Calculations on Y₃NiSn₃Ge₂ (P6̄2m) with r2SCAN yield an absorption of a small sphere in water (400 to 700 nm) of 13 μm²/μm³ and an absorption of a small sphere in water (700 to 1350 nm) of 5.6 μm²/μm³.
With r2SCAN, we obtain for CaYPd₅Si₂ (P4/mmm) an absorption of a small sphere in water (400 to 700 nm) of 23 μm²/μm³ and an absorption of a small sphere in water (700 to 1350 nm) of 5.0 μm²/μm³.
Calculations on La₄Pd₂Sn₅ (C2/m) with r2SCAN yield an absorption of a small sphere in water (400 to 700 nm) of 17 μm²/μm³ and an absorption of a small sphere in water (700 to 1350 nm) of 5.3 μm²/μm³.
Calculations on Li₂PaPd₅ (I4/mmm) with r2SCAN yield an absorption of a small sphere in water (400 to 700 nm) of 11 μm²/μm³ and an absorption of a small sphere in water (700 to 1350 nm) of 3.7 μm²/μm³.
With r2SCAN, we obtain for TiMo2Ge6 (C222) an absorption of a small sphere in water (400 to 700 nm) of 8.1 μm²/μm³ and an absorption of a small sphere in water (700 to 1350 nm) of 2.5 μm²/μm³.
With r2SCAN, we obtain for La₄Zn₂GaAl (R3̄m) an absorption of a small sphere in water (400 to 700 nm) of 15 μm²/μm³ and an absorption of a small sphere in water (700 to 1350 nm) of 4.0 μm²/μm³.
With r2SCAN, we obtain for TaNiIr2 (P4/mmm) an absorption of a small sphere in water (400 to 700 nm) of 6.4 μm²/μm³ and an absorption of a small sphere in water (700 to 1350 nm) of 2.9 μm²/μm³.
With r2SCAN, we obtain for AgZn₂Ga₃ (Fddd) an absorption of a small sphere in water (400 to 700 nm) of 7.3 μm²/μm³ and an absorption of a small sphere in water (700 to 1350 nm) of 2.4 μm²/μm³.
Calculations on MgTaN₂ (P4/mmm) with r2SCAN yield an absorption of a small sphere in water (400 to 700 nm) of 40 μm²/μm³ and an absorption of a small sphere in water (700 to 1350 nm) of 5.1 μm²/μm³.
With r2SCAN, we obtain for Pd8Sn2Sb (C2/m) an absorption of a small sphere in water (400 to 700 nm) of 22 μm²/μm³ and an absorption of a small sphere in water (700 to 1350 nm) of 6.1 μm²/μm³.
With r2SCAN, we obtain for Zr2MnRh (P4/mmm) an absorption of a small sphere in water (400 to 700 nm) of 18 μm²/μm³ and an absorption of a small sphere in water (700 to 1350 nm) of 5.1 μm²/μm³.
With r2SCAN, we obtain for Ti₂AgZn (P4mm) an absorption of a small sphere in water (400 to 700 nm) of 16 μm²/μm³ and an absorption of a small sphere in water (700 to 1350 nm) of 4.0 μm²/μm³.